Relaxed structures from a DFT study of the reaction O-VOCl2* + H2O + H2O → O-VOCl(OH)* + HCl + H2O (co-reactant's ligand exchange; following O-H* + VOCl3 → O-VOCl2* + HCl; the grafted V is bonded to one O of the surface) on α-cristobalite SiO2(101) with 4.9 single silanols per nm²

They can include metastable forms and reference structures, such as a clean host or a free molecule. Learned potentials proposed many of the starting structures, and made any amorphous part.

A slab (ClH16O66Si32V), relaxed in r2SCAN+rVV10 with the first 40 atoms held:
116
Lattice="12.8567 0 0 -2.0524 12.6918 0 0 0 25" pbc="T T F"
H 7.08 2.814 6
H 3.353 5.987 6
H -0.375 9.16 6
H 8.755 12.333 6
H 1.73 0.184 6.474
H 10.859 3.357 6.474
H 7.132 6.53 6.474
H 3.405 9.703 6.474
O 5.86 1.102 7.332
O 2.133 4.275 7.332
O 11.262 7.448 7.332
O 7.535 10.621 7.332
Si 6.589 2.542 7.355
Si 2.862 5.715 7.355
Si -0.866 8.888 7.355
Si 8.264 12.061 7.355
Si 2.254 0.295 7.843
O 9.267 0.518 7.774
Si 11.383 3.467 7.843
O 5.539 3.691 7.774
Si 7.656 6.64 7.843
O 1.812 6.864 7.774
Si 3.929 9.813 7.843
O 10.941 10.037 7.774
O 0 2.816 7.898
O 9.129 5.989 7.898
O 5.402 9.162 7.898
O 1.675 12.335 7.898
Si 5.232 0.017 8.345
O 2.383 1.84 8.29
Si 1.505 3.19 8.345
O 11.512 5.013 8.29
Si 10.634 6.363 8.345
O 7.785 8.186 8.29
Si 6.907 9.536 8.345
O 4.058 11.358 8.29
O 7.806 2.577 8.414
O 4.078 5.75 8.414
O 0.351 8.923 8.414
O 9.481 12.096 8.414
Si 9.111 1.722 8.843
Si 10.77 11.235 8.847
O 10.408 2.68 8.862
Si 5.379 4.892 8.851
O 6.678 5.851 8.863
Si 1.651 8.065 8.859
O 2.953 9.022 8.863
O -0.774 12.182 8.867
O 1.547 3.83 9.825
O 10.671 7.024 9.814
O 6.916 10.171 9.827
O 5.249 0.607 9.854
O 8.95 1.144 10.34
O 5.207 4.303 10.346
O 10.468 10.655 10.32
O 1.484 7.5 10.366
O 0.171 2.118 11.24
O 9.2 5.366 11.198
Si 4.622 0.387 11.326
Si 0.909 3.557 11.278
Si 10.004 6.769 11.254
O 5.476 8.565 11.328
Si 6.291 9.964 11.292
O 1.797 11.666 11.383
O -0.138 4.737 11.625
O 8.987 7.969 11.61
O 5.309 11.201 11.634
O 3.63 1.614 11.662
Si 9.489 1.402 11.844
O -0.336 10.126 11.816
Si 11.062 10.805 11.815
Si 5.712 4.522 11.869
Si 1.939 7.692 11.912
O 10.937 0.751 12.092
O 7.185 3.91 12.108
O 9.615 2.971 12.183
O 5.82 6.098 12.212
O 3.421 7.094 12.164
O -1.618 12.36 12.214
Si 8.73 4.312 12.339
O 2.03 9.245 12.337
O 5.803 0.43 12.446
Si 12.497 1.063 12.359
O 2.072 3.594 12.403
O 11.167 6.749 12.377
Si 4.969 7.453 12.391
O 7.475 9.983 12.388
Si 1.11 10.577 12.378
Si -0.378 5.88 12.749
O 8.419 0.688 12.82
Si 3.402 2.759 12.789
O 4.675 3.756 12.843
O 0.901 6.863 12.836
Si 8.768 9.09 12.758
O 10.07 10.042 12.845
Si 5.137 12.354 12.75
O -0.137 1.711 13.834
O 8.95 4.973 13.809
O 0.85 11.165 13.848
O 5.198 8.032 13.913
H 0.742 1.604 14.218
O 3.072 2.105 14.238
H 9.854 4.933 14.152
O -0.755 5.187 14.174
H 6.124 8.116 14.192
O 8.354 8.382 14.166
O 5.074 11.645 14.221
H -0.314 4.363 14.405
H 8.81 7.574 14.421
H 1.536 11.454 14.466
H 3.695 1.494 14.647
H 4.106 8.984 14.869
O 3.487 9.624 15.308
O 2.761 12.189 15.547
V 4.045 11.243 15.565
Cl 5.11 11.442 17.427
